Computed values

HfRh5 in No. 65
functional: HSE12s
computed band gap: 0.00 eV

Pb3MoO6 in No. 12, biaxially strained by -3% in the (001) plane
functional: HSE12s
onset of strong absorption (10 per μm): 3.173 eV
reflectance at 589 nm: 22.68 %
refractive index at 589 nm: 2.818
extinction coefficient at 589 nm: 0.000
refractive index at 193 nm: 2.109
extinction coefficient at 193 nm: 1.486

Nb6Cu7 in R-3m
functional: GGA-PBEsol
volume: 14.1 Å³/atom

Ta2WRu4Co in No. 12
functional: PET-OMat-S (machine-learned potential)
formation energy: -0.09 eV/atom

ZnAsP in No. 160
functional: TM
density of states within about 0.2 eV of the Fermi level: 0.310 states/eV per atom
mean Fermi velocity: 9.856 10⁵ m/s

Ir4B in R-3m
functional: GGA-PBEsol
volume: 13.0 Å³/atom

YGaB2O6 in No. 148
functional: r²SCAN
electron effective mass: 0.66 m_e

Ti4Ag3AuCd8 in No. 139
functional: GGA-PBEsol
density of states within about 0.4 eV of the Fermi level: 0.894 states/eV per atom
spin polarisation near the Fermi level: 6.55 %
largest spin moment on one atom: 0.856 μB